DFT results

Q: What does TM give for the neutral point defect Va_Mn (4-fold site) in Cr3Mn3O8 in C2/m, No. 12 (cell size N_atoms = 28) (remark: not the ground state)?
A: The total magnetization of the cell is 39 Bohr magnetons and the maximum local spin moment is 4.378 Bohr magnetons.